AgMoO2(AsO4) [P212121] / r2SCAN / computed minimum direct band gap: 2.18 eV